Calculated properties

crystal; space group; system; theory; result
V2RuIr5; No. 38; 193Ir Mössbauer spectrum; DFT-r2SCAN; mean isomer shift against Ir metal 0.87 mm/s
Ni9Ga2Te; No. 123; -; DFT-r2SCAN; "shear modulus 82.9 GPa; Young's modulus 217 GPa; Poisson ratio 0.31; density 9.46 g/cm³; hydrostatic bulk modulus 190 GPa; universal anisotropy index 0.22"
Cu3PSe2S2; No. 31; -; DFT-r2SCAN; bulk modulus 79 GPa
Na4LaAc3Te8; No. 166; -; r²SCAN+rVV10; "nearest neighbours (La–Te) 3.25 Å; nearest neighbours (Na–Te) 3.27 Å; nearest neighbours (Ac–Te) 3.32 Å"
Sr3GeSe4; No. 31; -; DFT-HSE06; "calculated least direct gap 2.51 eV; calculated band gap with spin-orbit coupling 2.49 eV"
Cs3Ba(AsO4)2; No. 12; -; DFT-r2SCAN; "quadrupole coupling size (As) 22.7 MHz; highest NQR line (As) 11.4 MHz"
Dy3Ru4Al12; No. 194; -; DFT-r2SCAN; "elastic constant (C11) 250 GPa; elastic constant (C12) 92.2 GPa; elastic constant (C13) 61.8 GPa; elastic constant (C33) 259 GPa; elastic constant (C44) 74.8 GPa"
MgSeO3; No. 62; -; DFT-r2SCAN; electron effective mass 1.50 electron masses